Calculated properties

Within hybrid DFT (HSE06), missing O atom with 2 H atoms added, near the boundary of amorphous Al2O3 on amorphous InGa3Zn2O8 (in the amorphous Al2O3, 0.4 Å away from interface 2) (remark: one site in one model; a metastable level; includes a wider rearrangement of the stack; this method missed its lab check) is found to have a thermodynamic transition level ε(+1/0) relative to the valence band maximum of amorphous InGa3Zn2O8 of 1.18 eV.